Calculations on diffusion of the O vacancy in bulk corundum Al2O3 (defect charge state +2) with HSE06 (remark: not checked against measurements; no finite-size charge correction) yield an E_mig of 1.86 eV.